Calculated properties

Formula & Case & Method & Remark & Result \\
\hline
gaseous GaH2(OSiMe3) & name: dihydrido(trimethylsiloxo)gallium & G0W0@ωB97X-D3(BJ)//ωB97X-D3(BJ) & - & binding energy of occupied level 1 (counted from the highest, with levels of like energy grouped) 10.3 eV \\
gaseous Mo(PMe3) & name: (trimethylphosphine)molybdenum & G0W0@ωB97X-D3(BJ)//ωB97X-D3(BJ) & not checked against measurements; a ground state's spin is unsure & binding energy of occupied level 1 (counted from the highest, with levels of like energy grouped) 5.0 eV; binding energy of occupied level 2 (counted from the highest, with levels of like energy grouped) 7.1 eV; binding energy of occupied level 3 (counted from the highest, with levels of like energy grouped) 7.3 eV; binding energy of occupied level 4 (counted from the highest, with levels of like energy grouped) 7.5 eV; binding energy of occupied level 5 (counted from the highest, with levels of like energy grouped) 9.9 eV; binding energy of occupied level 6 (counted from the highest, with levels of like energy grouped) 10.6 eV \\
gaseous GeCl2(OEt) & name: dichloro(ethoxo)germanium & G0W0@ωB97X-D3(BJ)//ωB97X-D3(BJ) & not checked against measurements & binding energy of occupied level 1 (counted from the highest, with levels of like energy grouped) 9.3 eV; binding energy of occupied level 2 (counted from the highest, with levels of like energy grouped) 11.1 eV; binding energy of occupied level 3 (counted from the highest, with levels of like energy grouped) 11.4 eV; binding energy of occupied level 4 (counted from the highest, with levels of like energy grouped) 11.6 eV; binding energy of occupied level 5 (counted from the highest, with levels of like energy grouped) 11.8 eV; binding energy of occupied level 6 (counted from the highest, with levels of like energy grouped) 12.0 eV \\
gaseous TaClBr & name: bromochlorotantalum & G0W0@ωB97X-D3(BJ)//ωB97X-D3(BJ) & not checked against measurements; a ground state's spin is unsure & binding energy of occupied level 1 (counted from the highest, with levels of like energy grouped) 8.0 eV; binding energy of occupied level 2 (counted from the highest, with levels of like energy grouped) 9.0 eV; binding energy of occupied level 3 (counted from the highest, with levels of like energy grouped) 11.4 eV; binding energy of occupied level 4 (counted from the highest, with levels of like energy grouped) 11.9 eV; binding energy of occupied level 5 (counted from the highest, with levels of like energy grouped) 12.5 eV; binding energy of occupied level 6 (counted from the highest, with levels of like energy grouped) 14.0 eV \\
gaseous TiH2Cl & name: chlorodihydridotitanium & G0W0@ωB97X-D3(BJ)//ωB97X-D3(BJ) & not checked against measurements & binding energy of occupied level 1 (counted from the highest, with levels of like energy grouped) 9.3 eV; binding energy of occupied level 2 (counted from the highest, with levels of like energy grouped) 11.0 eV; binding energy of occupied level 3 (counted from the highest, with levels of like energy grouped) 11.6 eV; binding energy of occupied level 4 (counted from the highest, with levels of like energy grouped) 11.7 eV; binding energy of occupied level 5 (counted from the highest, with levels of like energy grouped) 12.3 eV; binding energy of occupied level 6 (counted from the highest, with levels of like energy grouped) 13.3 eV \\
gaseous HfCp2(OMe)2 & name: bis(cyclopentadienyl)dimethoxohafnium & G0W0@ωB97X-D3(BJ)//ωB97X-D3(BJ) & not checked against measurements & binding energy of occupied level 1 (counted from the highest, with levels of like energy grouped) 8.2 eV; binding energy of occupied level 2 (counted from the highest, with levels of like energy grouped) 8.6 eV; binding energy of occupied level 3 (counted from the highest, with levels of like energy grouped) 9.4 eV; binding energy of occupied level 4 (counted from the highest, with levels of like energy grouped) 9.7 eV; binding energy of occupied level 5 (counted from the highest, with levels of like energy grouped) 10.3 eV; binding energy of occupied level 6 (counted from the highest, with levels of like energy grouped) 12.9 eV \\
gaseous TeHBr & name: bromohydridotellurium & G0W0@ωB97X-D3(BJ)//ωB97X-D3(BJ) & - & binding energy of occupied level 1 (counted from the highest, with levels of like energy grouped) 8.6 eV \\
gaseous In(O)H & name: hydridooxoindium & G0W0@ωB97X-D3(BJ)//ωB97X-D3(BJ) & - & binding energy of occupied level 1 (counted from the highest, with levels of like energy grouped) 9.4 eV \\
gaseous [MgBr2]2 & name: magnesium dibromide dimer & G0W0@ωB97X-D3(BJ)//ωB97X-D3(BJ) & - & binding energy of occupied level 1 (counted from the highest, with levels of like energy grouped) 10.6 eV \\
gaseous RhCp(CO)(py) & name: carbonyl(cyclopentadienyl)(pyridine)rhodium & G0W0@ωB97X-D3(BJ)//ωB97X-D3(BJ) & not checked against measurements & binding energy of occupied level 1 (counted from the highest, with levels of like energy grouped) 6.1 eV; binding energy of occupied level 2 (counted from the highest, with levels of like energy grouped) 7.0 eV; binding energy of occupied level 3 (counted from the highest, with levels of like energy grouped) 7.8 eV; binding energy of occupied level 4 (counted from the highest, with levels of like energy grouped) 8.5 eV; binding energy of occupied level 5 (counted from the highest, with levels of like energy grouped) 8.7 eV; binding energy of occupied level 6 (counted from the highest, with levels of like energy grouped) 9.5 eV \\
gaseous Zr(OEt)3 & name: triethoxozirconium & G0W0@ωB97X-D3(BJ)//ωB97X-D3(BJ) & not checked against measurements & binding energy of occupied level 1 (counted from the highest, with levels of like energy grouped) 6.0 eV; binding energy of occupied level 2 (counted from the highest, with levels of like energy grouped) 10.0 eV; binding energy of occupied level 3 (counted from the highest, with levels of like energy grouped) 10.1 eV; binding energy of occupied level 4 (counted from the highest, with levels of like energy grouped) 10.5 eV; binding energy of occupied level 5 (counted from the highest, with levels of like energy grouped) 13.2 eV; binding energy of occupied level 6 (counted from the highest, with levels of like energy grouped) 13.5 eV \\
gaseous In(OH)(Me-amd)2 & name: bis(N,N'-dimethylacetamidinato)(hydroxo)indium & G0W0@ωB97X-D3(BJ)//ωB97X-D3(BJ) & - & binding energy of occupied level 1 (counted from the highest, with levels of like energy grouped) 7.8 eV \\
gaseous SbOBr3 & name: tribromooxoantimony & G0W0@ωB97X-D3(BJ)//ωB97X-D3(BJ) & - & binding energy of occupied level 1 (counted from the highest, with levels of like energy grouped) 10.7 eV \\
gaseous SiMe2Br & name: bromodimethylsilicon & G0W0@ωB97X-D3(BJ)//ωB97X-D3(BJ) & not checked against measurements & binding energy of occupied level 1 (counted from the highest, with levels of like energy grouped) 8.1 eV; binding energy of occupied level 2 (counted from the highest, with levels of like energy grouped) 10.5 eV; binding energy of occupied level 3 (counted from the highest, with levels of like energy grouped) 10.8 eV; binding energy of occupied level 4 (counted from the highest, with levels of like energy grouped) 11.1 eV; binding energy of occupied level 5 (counted from the highest, with levels of like energy grouped) 11.9 eV; binding energy of occupied level 6 (counted from the highest, with levels of like energy grouped) 12.0 eV \\
gaseous SiClI3 & name: chlorotriiodosilane & G0W0@ωB97X-D3(BJ)//ωB97X-D3(BJ) & - & binding energy of occupied level 1 (counted from the highest, with levels of like energy grouped) 9.7 eV; binding energy of occupied level 2 (counted from the highest, with levels of like energy grouped) 10.0 eV; binding energy of occupied level 3 (counted from the highest, with levels of like energy grouped) 10.7 eV; binding energy of occupied level 4 (counted from the highest, with levels of like energy grouped) 11.9 eV; binding energy of occupied level 5 (counted from the highest, with levels of like energy grouped) 13.5 eV; binding energy of occupied level 6 (counted from the highest, with levels of like energy grouped) 14.0 eV \\
gaseous Si(NCO)3 & name: tris(isocyanato)silicon & G0W0@ωB97X-D3(BJ)//ωB97X-D3(BJ) & not checked against measurements & binding energy of occupied level 1 (counted from the highest, with levels of like energy grouped) 9.1 eV; binding energy of occupied level 2 (counted from the highest, with levels of like energy grouped) 11.5 eV; binding energy of occupied level 3 (counted from the highest, with levels of like energy grouped) 12.1 eV; binding energy of occupied level 4 (counted from the highest, with levels of like energy grouped) 12.4 eV; binding energy of occupied level 5 (counted from the highest, with levels of like energy grouped) 12.9 eV; binding energy of occupied level 6 (counted from the highest, with levels of like energy grouped) 13.6 eV \\
gaseous NbCl5(AsH3) & name: (arsine)pentachloroniobium & G0W0@ωB97X-D3(BJ)//ωB97X-D3(BJ) & not checked against measurements & binding energy of occupied level 1 (counted from the highest, with levels of like energy grouped) 10.5 eV; binding energy of occupied level 2 (counted from the highest, with levels of like energy grouped) 10.7 eV; binding energy of occupied level 3 (counted from the highest, with levels of like energy grouped) 11.4 eV; binding energy of occupied level 4 (counted from the highest, with levels of like energy grouped) 12.7 eV; binding energy of occupied level 5 (counted from the highest, with levels of like energy grouped) 13.1 eV; binding energy of occupied level 6 (counted from the highest, with levels of like energy grouped) 13.6 eV \\
gaseous Si(O)Me2 & name: dimethyloxosilicon & G0W0@ωB97X-D3(BJ)//ωB97X-D3(BJ) & - & binding energy of occupied level 1 (counted from the highest, with levels of like energy grouped) 10.1 eV; binding energy of occupied level 2 (counted from the highest, with levels of like energy grouped) 10.9 eV; binding energy of occupied level 3 (counted from the highest, with levels of like energy grouped) 11.9 eV; binding energy of occupied level 4 (counted from the highest, with levels of like energy grouped) 12.6 eV; binding energy of occupied level 5 (counted from the highest, with levels of like energy grouped) 14.9 eV; binding energy of occupied level 6 (counted from the highest, with levels of like energy grouped) 15.3 eV \\
gaseous Co(MeCp)H & name: hydrido(methylcyclopentadienyl)cobalt & G0W0@ωB97X-D3(BJ)//ωB97X-D3(BJ) & not checked against measurements & binding energy of occupied level 1 (counted from the highest, with levels of like energy grouped) 8.2 eV; binding energy of occupied level 2 (counted from the highest, with levels of like energy grouped) 8.6 eV; binding energy of occupied level 3 (counted from the highest, with levels of like energy grouped) 8.9 eV; binding energy of occupied level 4 (counted from the highest, with levels of like energy grouped) 9.3 eV; binding energy of occupied level 5 (counted from the highest, with levels of like energy grouped) 9.5 eV; binding energy of occupied level 6 (counted from the highest, with levels of like energy grouped) 9.6 eV \\
gaseous MoO & name: molybdenum monoxide & G0W0@ωB97X-D3(BJ)//ωB97X-D3(BJ) & not checked against measurements & binding energy of occupied level 1 (counted from the highest, with levels of like energy grouped) 7.4 eV; binding energy of occupied level 2 (counted from the highest, with levels of like energy grouped) 8.0 eV; binding energy of occupied level 3 (counted from the highest, with levels of like energy grouped) 9.6 eV; binding energy of occupied level 4 (counted from the highest, with levels of like energy grouped) 11.8 eV; binding energy of occupied level 5 (counted from the highest, with levels of like energy grouped) 12.4 eV; binding energy of occupied level 6 (counted from the highest, with levels of like energy grouped) 12.4 eV \\
gaseous Mo(CO)2(N2) & name: dicarbonyl(dinitrogen)molybdenum & G0W0@ωB97X-D3(BJ)//ωB97X-D3(BJ) & not checked against measurements & binding energy of occupied level 1 (counted from the highest, with levels of like energy grouped) 7.5 eV; binding energy of occupied level 2 (counted from the highest, with levels of like energy grouped) 7.7 eV; binding energy of occupied level 3 (counted from the highest, with levels of like energy grouped) 7.9 eV; binding energy of occupied level 4 (counted from the highest, with levels of like energy grouped) 13.8 eV; binding energy of occupied level 5 (counted from the highest, with levels of like energy grouped) 14.3 eV; binding energy of occupied level 6 (counted from the highest, with levels of like energy grouped) 14.8 eV \\
gaseous InCl2(OH) & name: dichloro(hydroxo)indium & G0W0@ωB97X-D3(BJ)//ωB97X-D3(BJ) & - & binding energy of occupied level 1 (counted from the highest, with levels of like energy grouped) 11.8 eV \\
gaseous SbBr2 & name: antimony dibromide & G0W0@ωB97X-D3(BJ)//ωB97X-D3(BJ) & not checked against measurements & binding energy of occupied level 1 (counted from the highest, with levels of like energy grouped) 8.3 eV; binding energy of occupied level 2 (counted from the highest, with levels of like energy grouped) 10.4 eV; binding energy of occupied level 3 (counted from the highest, with levels of like energy grouped) 10.7 eV; binding energy of occupied level 4 (counted from the highest, with levels of like energy grouped) 11.1 eV; binding energy of occupied level 5 (counted from the highest, with levels of like energy grouped) 11.4 eV; binding energy of occupied level 6 (counted from the highest, with levels of like energy grouped) 12.0 eV \\
gaseous pyrimidine & - & G0W0@ωB97X-D3(BJ)//ωB97X-D3(BJ) & - & binding energy of occupied level 1 (counted from the highest, with levels of like energy grouped) 10.0 eV; binding energy of occupied level 2 (counted from the highest, with levels of like energy grouped) 10.5 eV; binding energy of occupied level 3 (counted from the highest, with levels of like energy grouped) 11.4 eV; binding energy of occupied level 4 (counted from the highest, with levels of like energy grouped) 11.4 eV; binding energy of occupied level 5 (counted from the highest, with levels of like energy grouped) 14.6 eV; binding energy of occupied level 6 (counted from the highest, with levels of like energy grouped) 14.7 eV \\
gaseous GaCl(OH)2 & name: chlorodihydroxogallium & G0W0@ωB97X-D3(BJ)//ωB97X-D3(BJ) & - & binding energy of occupied level 1 (counted from the highest, with levels of like energy grouped) 12.1 eV \\
gaseous Ta(NtBu)(NEtMe)2 & name: (tert-butylimido)bis(ethylmethylamido)tantalum & G0W0@ωB97X-D3(BJ)//ωB97X-D3(BJ) & not checked against measurements & binding energy of occupied level 1 (counted from the highest, with levels of like energy grouped) 6.4 eV; binding energy of occupied level 2 (counted from the highest, with levels of like energy grouped) 8.0 eV; binding energy of occupied level 3 (counted from the highest, with levels of like energy grouped) 8.2 eV; binding energy of occupied level 4 (counted from the highest, with levels of like energy grouped) 8.8 eV; binding energy of occupied level 5 (counted from the highest, with levels of like energy grouped) 8.9 eV; binding energy of occupied level 6 (counted from the highest, with levels of like energy grouped) 11.1 eV \\
gaseous MoF2(OH) & name: difluoro(hydroxo)molybdenum & G0W0@ωB97X-D3(BJ)//ωB97X-D3(BJ) & not checked against measurements & binding energy of occupied level 1 (counted from the highest, with levels of like energy grouped) 9.3 eV; binding energy of occupied level 2 (counted from the highest, with levels of like energy grouped) 9.4 eV; binding energy of occupied level 3 (counted from the highest, with levels of like energy grouped) 9.7 eV; binding energy of occupied level 4 (counted from the highest, with levels of like energy grouped) 12.9 eV; binding energy of occupied level 5 (counted from the highest, with levels of like energy grouped) 13.2 eV; binding energy of occupied level 6 (counted from the highest, with levels of like energy grouped) 13.7 eV \\
gaseous V(NH2) & name: amidovanadium & G0W0@ωB97X-D3(BJ)//ωB97X-D3(BJ) & not checked against measurements & binding energy of occupied level 1 (counted from the highest, with levels of like energy grouped) 6.6 eV; binding energy of occupied level 2 (counted from the highest, with levels of like energy grouped) 7.4 eV; binding energy of occupied level 3 (counted from the highest, with levels of like energy grouped) 7.7 eV; binding energy of occupied level 4 (counted from the highest, with levels of like energy grouped) 9.1 eV; binding energy of occupied level 5 (counted from the highest, with levels of like energy grouped) 12.4 eV; binding energy of occupied level 6 (counted from the highest, with levels of like energy grouped) 15.4 eV \\
gaseous ScH(NEtMe)2 & name: bis(ethylmethylamido)hydridoscandium & G0W0@ωB97X-D3(BJ)//ωB97X-D3(BJ) & not checked against measurements & binding energy of occupied level 1 (counted from the highest, with levels of like energy grouped) 8.1 eV; binding energy of occupied level 2 (counted from the highest, with levels of like energy grouped) 8.3 eV; binding energy of occupied level 3 (counted from the highest, with levels of like energy grouped) 9.2 eV; binding energy of occupied level 4 (counted from the highest, with levels of like energy grouped) 10.7 eV; binding energy of occupied level 5 (counted from the highest, with levels of like energy grouped) 12.3 eV; binding energy of occupied level 6 (counted from the highest, with levels of like energy grouped) 12.5 eV \\
gaseous ZrCl4(SMe2) & name: tetrachloro(dimethyl sulfide)zirconium & G0W0@ωB97X-D3(BJ)//ωB97X-D3(BJ) & not checked against measurements & binding energy of occupied level 1 (counted from the highest, with levels of like energy grouped) 10.3 eV; binding energy of occupied level 2 (counted from the highest, with levels of like energy grouped) 11.2 eV; binding energy of occupied level 3 (counted from the highest, with levels of like energy grouped) 11.6 eV; binding energy of occupied level 4 (counted from the highest, with levels of like energy grouped) 12.1 eV; binding energy of occupied level 5 (counted from the highest, with levels of like energy grouped) 12.5 eV; binding energy of occupied level 6 (counted from the highest, with levels of like energy grouped) 13.0 eV \\
gaseous Ti(OMe) & name: methoxotitanium & G0W0@ωB97X-D3(BJ)//ωB97X-D3(BJ) & not checked against measurements; a ground state's spin is unsure & binding energy of occupied level 1 (counted from the highest, with levels of like energy grouped) 6.5 eV; binding energy of occupied level 2 (counted from the highest, with levels of like energy grouped) 6.8 eV; binding energy of occupied level 3 (counted from the highest, with levels of like energy grouped) 10.2 eV; binding energy of occupied level 4 (counted from the highest, with levels of like energy grouped) 14.8 eV; binding energy of occupied level 5 (counted from the highest, with levels of like energy grouped) 14.9 eV; binding energy of occupied level 6 (counted from the highest, with levels of like energy grouped) 15.0 eV \\
gaseous GaH2(OiPr) & name: dihydrido(isopropoxo)gallium & G0W0@ωB97X-D3(BJ)//ωB97X-D3(BJ) & - & binding energy of occupied level 1 (counted from the highest, with levels of like energy grouped) 10.2 eV \\